Ti on the Zr sublattice at the 180° domain boundary on (010) in polar orthorhombic ZrO2 (Pca2_1, No. 29), tetragonal order retained and polar layers in registry across the DW, defect charge 0, site (0, 0, 0) of the nonpolar reference cell, 1 defect/54 Å² of DW; r²SCAN on r²SCAN+rVV10 geometries (remark: not checked against measurements); binding energy between defect and domain wall, E_b > 0 for attraction 0.189 eV; magnitude of ΔE between the domains on either side of the wall 0.002 eV
alpha-alumina (R-3c), Fe interstitial defect, charge -1, spin 1/2, about C1 symmetry, nucleus: O with 3 Al at 1.82 to 1.89 Å and 1 Fe at 1.86 Å, 1.86 Å from the atom with the most spin; HSE06 (remark: this charge is never the stable one); net p-electron spin within the atom's projector augmented-wave sphere -0.022 electrons
the 180° domain wall on (100) in tetragonal PbTi0.500Hf0.500O3, one random arrangement of 180 sites; r²SCAN+rVV10; monodomain lattice parameter a 4.002 Å; single-domain lattice parameter c 4.157 Å
aqueous-phase [Co(NH3)2(H2O)4]2+, S = 3/2 state in an octahedral environment; ωB97M-V/SMD//B3LYP-D4 with no outer waters; IAO charge on Co 1.41 e; average IAO charge per NH3 ligand 0.13 e; mean q_IAO per H₂O ligand 0.08 e; IAO partial charge of the most positively charged hydrogen atom 0.433 e; Co atomic spin density 2.79
SiCl2OC(CH3)(CHC(CH3)(O)) adsorbate on the Si-terminated PtSi(011) slab (bulk lattice constants b < a < c); rev-vdW-DF2 (remark: some starts fell apart, so it may be short-lived); minimum adsorbate–surface O–Si distance 1.67 Å; minimum adsorbate–surface C–Si distance 1.96 Å; nearest-neighbour distance from adsorbate Si to surface Si 2.34 Å; longest C-C bond length in the adsorbate 1.52 Å; r_max(C–O), adsorbate-internal bonds 1.45 Å; intra-adsorbate O–Si bond length 1.64 Å
monoclinic (P21/c) ZrO2 with Sc on 18.8% of the cation sites and compensating vacancies on 4.69% of the O sites, stress-free, one quasi-random Zr26Sc6O61 cell; r²SCAN+rVV10; ε_r^S (static, mean) 18.4; lowest principal static dielectric constant at constant strain 15.9; intermediate principal static dielectric constant at constant strain 18.9; greatest principal value of the static relative permittivity tensor at zero strain change 20.4
the reaction CH2CHC* → CHCHC* + H* on Rh(211); harmonic transition-state theory on RPBE//rev-vdW-DF2; log10 of the forward rate constant in s⁻¹ at 200 °C 9.9; log10 of the forward rate constant in s⁻¹ at 300 °C 10.4; log10 of the forward rate constant in s⁻¹ at 400 °C 10.8; base-10 logarithm of the per-site reverse rate constant in s⁻¹ at 300 °C and unit coverages 7.7
Ni solute at the Σ5 (310)[001] STGB in bcc Mo, solute in place of Mo, solute density per area 1.27 nm⁻²; r²SCAN + Landauer transport (remark: this method missed its lab check on pure metals' clean boundaries; may not be converged); solute-induced increase in specific grain boundary resistance 0.099 fΩ m²; areal resistance 0.765 fΩ m²; 1 − T̄ (T̄ = mean electron transmission probability) 48.4 %; Landauer conductance per unit area 0.6330 ×10¹⁵ S/m²